r²SCAN predicts that a neutral Hᵢ center in Ir₂RhGa₄ (I4/mmm) (periodic cell with 28 atoms) has a density of states within about 0.4 eV of the Fermi energy of 0.393 states/eV per atom.
PBEsol+SOC predicts that a neutral v_Cu center in Co₂CuAl₂ (I4/mmm) (periodic cell with 25 atoms) has a density of states within about 0.4 eV of the Fermi energy of 0.748 states/eV per atom, a total spin magnetic moment of the cell of 11.96 Bohr magnetons, a largest single-site spin moment (m_max) of 1.258 Bohr magnetons and a largest orbital moment magnitude on any atom of 0.045 Bohr magnetons.
r²SCAN gives Y3ZnGa3Ge2 (P31m) a density of states within about 0.4 eV of the Fermi energy of 0.345 states/eV per atom.
OFR2 gives a neutral v_Ag center (site 2 of 4) in Ag₆InSb (Pmm2) (periodic cell with 32 atoms) a density of states within about 0.4 eV of the Fermi energy of 0.297 states/eV per atom.
r²SCAN gives a neutral Hf vacancy (site 2 of 3) in Hf5TiC2N4 (P-3m1) (36-atom cell) a density of states within about 0.4 eV of the Fermi energy of 0.187 states/eV per atom.
r2SCAN+D3(BJ)-ATM gives a neutral Ru-on-Ir antisite (next to 6 La and 1 Ru) in La6RuIr2Rh (R3) (30-atom cell) a density of states within about 0.4 eV of the Fermi energy of 0.529 states/eV per atom.
HSE06 predicts that a neutral Co-on-Ru antisite (site 2 of 3) in Ru5CoAl6 (P4/mmm) (24-atom cell) has a density of states within about 0.4 eV of the Fermi energy of 0.457 states/eV per atom.
r²SCAN gives WVS₃Te (P3m1) a density of states within about 0.4 eV of the Fermi energy of 0.227 states/eV per atom, a spin polarization near EF of -30.72 % and a largest single-site spin moment (m_max) of 1.015 Bohr magnetons.
HSEsol gives La substituting for Y (15-fold site) in Y5Sn3 (P63/mcm) (1 in 20) a density of states within about 0.4 eV of the Fermi energy of 0.480 states/eV per atom.
rMS-RPBEl predicts that a neutral Mg_Pd center in Mg₅Pd (P4/mmm) (periodic cell with 24 atoms) has a density of states within about 0.4 eV of the Fermi energy of 0.384 states/eV per atom.
r2SCAN+SOC predicts that a neutral v_Ba center in Ba₂Au₃AgGa₄ (P4̄m2) (periodic cell with 30 atoms) has a density of states within about 0.4 eV of the Fermi energy of 0.495 states/eV per atom.
PBEsol predicts that YPd₉In₂ (P4/mmm) has a density of states within about 0.4 eV of the Fermi energy of 0.716 states/eV per atom.